Calculated properties

diamond-cubic Ge in Fd-3m, No. 227, Al–S defect pair (Al_Ge–S_Ge), at the measured lattice, charge 0, spin 1/2, about C3v symmetry, nucleus: Ge with 4 Ge at 2.45 Å, 7.92 Å from the atom with the most spin, mean of 6 alike
functional: HSE
remark: the cell is far too small for this state; sensitive to the k-mesh; the isotropic part lacks core polarization
⁷³Ge A-tensor principal component with the smallest absolute value: -10.9 MHz
intermediate-magnitude principal value of the ⁷³Ge hyperfine tensor: -11.1 MHz
principal ⁷³Ge HFCC of greatest magnitude: -11.7 MHz

quartz-type GeO2, Al on the Ge site (Al_Ge), charge +1, spin 1, about C2 symmetry, nucleus: Ge with 4 O at 1.71 to 1.86 Å, 1.86 Å from the atom with the most spin, mean of 2 alike
functional: HSE
remark: the isotropic part lacks core polarization
⁷³Ge A-tensor principal component with the smallest absolute value: 5.46 MHz
intermediate-magnitude principal value of the ⁷³Ge hyperfine tensor: 5.74 MHz
principal ⁷³Ge HFCC of greatest magnitude: 6.15 MHz

zinc blende SiGe in F-43m, No. 216, Sn–H defect pair (Sn_Ge–H_i), an ordered alloy, charge 0, spin 1/2, about C3v symmetry, nucleus: Ge with 4 Si at 2.40 Å, 4.04 Å from the atom with the most spin, mean of 3 alike
functional: HSE
remark: this charge is never the stable one; sensitive to the k-mesh; rough, as it's sensitive to the k-mesh; the isotropic part lacks core polarization
⁷³Ge A-tensor principal component with the smallest absolute value: -2.48 MHz
intermediate-magnitude principal value of the ⁷³Ge hyperfine tensor: -2.68 MHz
principal ⁷³Ge HFCC of greatest magnitude: -7.28 MHz